Crystal	Space group	experimental value	Functional	E$_{f}$ [eV per atom]
Li2CoOF2	P4/nmm	-	PBE+U	-2.49
Hf2ZrNbO8	Pmm2	-	DFT-PBEsol	-3.31
Cu$_{2}$GaAlO$_{4}$	P-3m1	-	SevenNet-l3i5 (machine-learned potential)	-1.70
zinc metasilicate	R3m	ZnSiO3 (phase not stated): formation enthalpy = -1262 kJ/mol	PBE+D3(BJ)	-1.68